Compound, Case, Theory, Shortest Al-Si distance [Å], Shortest Al-Ti distance [Å], Bader charge of the Al solute [e], "Expansion normal to the boundary, relative to the clean one [Å]"
Al substituting for Ti at the (011) twin boundary in C54 TiSi2, "0.88 solute atoms per nm², with a the shortest axis and c the longest", DFT-r2SCAN, 2.70, 2.99, 1.64, 0.01